With TASK, we obtain for a Sb-for-Te substitution (next to 1 Ga and 2 In) in a sheet of Ga₄In₂Te₃S₃ (dopant: Sb, 16.7%) (remark: doubtful) a workfunction of 5.6 eV. Calculations on a (110)-oriented surface of Cu₂ScMg [Fm3̄m, no. 225] (thickness t = 6.7 Å) with optB88-vdW yield a workfunction of 3.3 eV. With HSE12, we obtain for a (001)-oriented film of Nb₂Ta (approx. thickness 10 Å, Ni instead of the outermost Nb) a workfunction of 4.6 eV. With HSE06, we obtain for the (110) surface of LaSb [P4/mmm] (11.7 Å film) (remark: doubtful) a workfunction of 3.5 eV. Calculations on a (101)-oriented surface of gamma-Rh₂SrAs₂ (thickness t = 7.6 Å) with r2SCAN yield a workfunction of 4.0 eV. Calculations on a (100)-oriented surface of SnPt₅ [C2/m, no. 12] (thickness t = 4.2 Å) with HSE06 yield a workfunction of 5.1 eV. With HSE06, we obtain for a (010)-oriented surface of Nb₅Te [Cmmm, no. 65] (thickness t = 13.7 Å) a workfunction of 5.0 eV. Calculations on a (010)-oriented surface of SnAg₂Ba₂ [C2/c, no. 15] (thickness t = 12.6 Å) with BLYP+D3 yield a workfunction of 1.4 eV. Calculations on a (110) film of MgYAuAg (about 7 Å thick, with Cu for the outermost Ag) with HSEsol yield a workfunction of 3.2 eV. Calculations on a (110)-oriented film of GaPtCoMn (approx. thickness 8 Å, Fe instead of the outermost Co) with PBEsol yield a workfunction of 4.8 eV. Calculations on the (11-20) surface of SrMgPd2 [R-3m] (6.8 Å film) with r2SCAN yield a workfunction of 3.5 eV. With PBEsol, we obtain for a (0001)-oriented film of Sn₃Cu₂ (approx. thickness 8 Å, Ag instead of the outermost Cu) a workfunction of 4.0 eV. With HSE06, we obtain for a (110)-oriented film of PdSc (approx. thickness 9 Å, Y instead of the outermost Sc) a workfunction of 2.4 eV. Calculations on a (100)-oriented film of Ag₃Au₂ (~10 Å thick) with SG4 yield a workfunction of 4.7 eV. Calculations on a (110)-oriented film of RuB₂ (approx. thickness 7 Å, Al instead of the outermost B) with HSE06 yield a workfunction of 3.8 eV. Calculations on a sheet of V2MoSe6 [C2/m] (2 layers) with rVV10 yield a workfunction of 5.3 eV.